Cd7ZnTe8 [F-43m], Zn on Cd's site, site 4a at 0 0 0, in the growth that favours it most; r2SCAN+rVV10 with HSE06 band edges; formation energy with Fermi level at valence band top (charge 0) -0.02 eV
monoclinic Cu2MgSiSe3S [#8], F dopant on a Se site, 4b (0.12, 0.23, 0.74); HSE06; transition level above valence band (+1/-1) 1.51 eV; transition level below conduction band (+1/-1) 0.71 eV
cubic Mg3ZnO4 [#221], (100) surface, terminated by MgZnO2 over Mg2O2, from the bulk band edges; r²SCAN; ionization potential 4.70 eV
tetragonal La2MoO6 [#142]; r²SCAN; formation energy -3.18 eV per atom